DFT results

NbPd2Al3 (P4/mmm), (101) surface, 14.1 Å film; MS-PBEl; N(E) within ~0.2 eV of E_F: 0.400 states/eV per atom
CoPtNi2Al4 (P4mm), (110) surface, 10.2 Å film; PBEsol; N(E) within ~0.2 eV of E_F: 0.495 states/eV per atom; spin polarization around the Fermi energy: -6.69 %; maximum spin magnetic moment on a single atom: 0.454 μ_B
TmHg (Pm-3m, No. 221); HSE06; N(E) within ~0.2 eV of E_F: 2.439 states/eV per atom; spin polarization around the Fermi energy: -83.57 %; maximum spin magnetic moment on a single atom: 1.530 μ_B
MnS5F (P1, No. 1); HSE06; N(E) within ~0.2 eV of E_F: 0.250 states/eV per atom; spin polarization around the Fermi energy: 32.38 %; maximum spin magnetic moment on a single atom: 4.069 μ_B
(001)-oriented WCrB surface (Pnma, No. 62), slab thickness = 10.6 Å; r²SCAN; N(E) within ~0.2 eV of E_F: 0.613 states/eV per atom
Ca2YAg (P4mm), (110) surface, 7.7 Å film; HSE06 (remark: doubtful); N(E) within ~0.2 eV of E_F: 0.836 states/eV per atom
Co2PdNi2 (R-3m, No. 166); TM; N(E) within ~0.2 eV of E_F: 1.139 states/eV per atom; spin polarization around the Fermi energy: -70.25 %; maximum spin magnetic moment on a single atom: 1.764 μ_B
NbRuRhAl, (110) surface slab, thickness: approx. 8 Å; HSEsol; N(E) within ~0.2 eV of E_F: 0.372 states/eV per atom
BaAu2Ga2 (I4/mmm), (100) surface, 6.8 Å film; r²SCAN; N(E) within ~0.2 eV of E_F: 0.539 states/eV per atom
PdCu3 (P63/mmc); PBEsol; N(E) within ~0.2 eV of E_F: 0.355 states/eV per atom
Mg2Au4AgAl (R-3m); WC; N(E) within ~0.2 eV of E_F: 0.256 states/eV per atom
(110)-oriented VCr2Mn surface (F-43m, No. 216), slab thickness = 10.0 Å; WC (remark: doubtful: the run may have ended in a false, metastable or unconverged electronic or spin state); N(E) within ~0.2 eV of E_F: 1.184 states/eV per atom; spin polarization around the Fermi energy: -0.21 %; maximum spin magnetic moment on a single atom: 2.582 μ_B
(110)-oriented Co5Si surface (P4/mmm, No. 123), slab thickness = 7.3 Å; HISS (remark: doubtful: the cells may be in different spin or electronic states, so their differences needn't come from the stated change); N(E) within ~0.2 eV of E_F: 0.173 states/eV per atom; spin polarization around the Fermi energy: 44.48 %; maximum spin magnetic moment on a single atom: 2.317 μ_B
Sr2CaMg3, (110) film, about 9 Å thick (on the ordered crystal's own axes), with Na for the outermost Ca; r²SCAN; N(E) within ~0.2 eV of E_F: 0.878 states/eV per atom
HfZrNbS6 (P312, No. 149); rVV10; N(E) within ~0.2 eV of E_F: 0.515 states/eV per atom; shear modulus (VRH average): 27.04 GPa; Young's modulus (Voigt–Reuss–Hill average): 66.78 GPa; stiffness matrix element C11: 136.9 GPa; stiffness matrix element C12: 28.19 GPa; stiffness matrix element C13: 12.03 GPa
(10-10)-oriented RhGe4 surface (P3121, No. 152), slab thickness = 3.6 Å; r²SCAN+rVV10; N(E) within ~0.2 eV of E_F: 0.394 states/eV per atom
Mg2TiAu3 (P4/mmm), (101) surface, 6.0 Å film; HSE06 (remark: doubtful); N(E) within ~0.2 eV of E_F: 0.378 states/eV per atom; spin polarization around the Fermi energy: -0.25 %
(110)-oriented NbRu5Al4 surface (P4/mmm, No. 123), slab thickness = 6.4 Å; PBEsol; N(E) within ~0.2 eV of E_F: 1.076 states/eV per atom
YTe2, (100) surface slab, approx. thickness 11 Å, S instead of the outermost Te; r²SCAN (remark: doubtful); N(E) within ~0.2 eV of E_F: 0.304 states/eV per atom
Sc4Ru2PdGa (R-3m); HSEsol; N(E) within ~0.2 eV of E_F: 0.301 states/eV per atom
(100)-oriented BaAgSi surface (Immm, No. 71), slab thickness = 8.9 Å; HISS (remark: doubtful); N(E) within ~0.2 eV of E_F: 0.529 states/eV per atom
(100)-oriented DyRuAsO surface (P4/nmm, No. 129), slab thickness = 4.0 Å; PBEsol+SOC; N(E) within ~0.2 eV of E_F: 1.907 states/eV per atom; maximum spin magnetic moment on a single atom: 4.631 μ_B; highest atom-resolved orbital moment m_L in absolute value: 2.453 μ_B
(10-10)-oriented La3BiSe2 surface (P-3m1, No. 164), slab thickness = 15.2 Å; rev-vdW-DF2; N(E) within ~0.2 eV of E_F: 0.652 states/eV per atom
ZrNi2Cu (I4/mmm), (100) surface, 3.8 Å film; BEEF-vdW; N(E) within ~0.2 eV of E_F: 1.106 states/eV per atom